DFT results

TM predicts that ZnSnPSb in Cc, #9 (remark: doubtful: it includes the strain energy of another functional's geometry) has a formation energy of -0.04 eV/atom. MACE-MPA-0 (machine-learned potential) gives the Co-Ni-Zn compound CoNi2Zn in I4/mmm, #139 a formation energy of -0.05 eV/atom. DFT-PBEsol gives Ag2Hg6BiSbO12 in R-3 a formation energy of -0.58 eV/atom. DFT-PBEsol gives the Fe-Pt compound Fe3Pt2 in I4/mmm, #139 (remark: doubtful: it relaxed to a cell whose proportions differ from the given one's by over 8%) a formation energy of -0.12 eV/atom. DFT-PBEsol gives the Ta-Rh-Ni-Cu compound TaRhNiCu in I-4m2, #119 a formation energy of -0.36 eV/atom. DFT (LDA) predicts that Hf2VGe2 in P4/mbm (remark: doubtful: it includes the strain energy of another functional's geometry) has a formation energy of -0.64 eV/atom. DFT-PBEsol gives Co4InS8 in F-43m a formation energy of -0.48 eV/atom. DFT-r2SCAN predicts that SrHfIr2Al in I-4m2 has a formation energy of -0.80 eV/atom.